Simulation summary

Y₃Ni₄In₇ [C2/m] | r2SCAN meta-GGA | real part of the dielectric function at 633 nm -7.3 | ε″(633 nm) 15
Sc3Au2In3 [P-62m] | r2SCAN meta-GGA | real part of the dielectric function at 633 nm -2.5 | ε″(633 nm) 18
V₅B₂As [I4/mcm] | r2SCAN meta-GGA | real part of the dielectric function at 633 nm 1.2 | ε″(633 nm) 24
CoPd6Au [P4/mmm] | r2SCAN meta-GGA | real part of the dielectric function at 633 nm -14 | ε″(633 nm) 20